PBEsol predicts that a two-dimensional crystal of ZrPtSe2Te2 (+3% biaxial strain in its plane) (remark: doubtful) has an electron affinity of 4.57 eV.
PBE gives a two-dimensional crystal of MgCl2 (magnesium chloride) an electron affinity of 2.31 eV.
MS2 gives a sheet of Cd2PCl (remark: doubtful) an electron affinity of 4.40 eV.
PBE0@PBE predicts that a two-dimensional crystal of ZrSn2PtSe8 (+1.5% biaxial strain in its plane) has an electron affinity of 5.06 eV.